LAK on r²SCAN geometries gives an O atom (bonded to 2 In and 1 Ga; 3.19 Å from the defect) at an O vacancy holding one H (charge -1; as H on metal; the missing O was bonded to 1 In, 2 Ga and 1 Zn; nearest metals Ga at 1.8 Å, Ga at 2.1 Å, In at 2.3 Å, Zn at 2.4 Å and In at 3.7 Å) in InGaZnO4 (amorphous) (remark: such values missed their lab check; a learned potential made the glass; metals trap two of the electrons, and in HSE06 such forms are almost never as stable as charge +1) a C_Q (e²qQ/h) of ¹⁷O of 4.22 MHz.